At the r²SCAN level, a Zn atom (with a share of the trapped electrons; neighbours O at 1.91 and 1.97 Å; nearest metal In at 2.63 Å; 1.79 Å from the defect) at an O vacancy (charge 0; the missing O was bonded to 1 In and 3 Zn; nearest metals Zn at 1.8 Å, In at 1.9 Å, Zn at 2.3 Å and Zn at 2.7 Å) in amorphous InGaZnO4 of low density (5.24 g/cm³) (remark: not checked against measurements; a learned potential made the glass; with the core hole its sign may differ) shows an initial-state Zn 1s binding-energy shift (relative to its element's mean in the defect-free film) of 0.98 eV and an initial-state Zn 1s binding-energy shift (relative to the same atom without the defect) of 0.53 eV.